Computed values

compound	system	functional	remark	formation energy (against the bulk) [eV]
the Rh vacancy on fcc Rh(100)	in a larger cell of 175 sites, ideal cut	GGA-PBEsol	not checked against measurements	0.83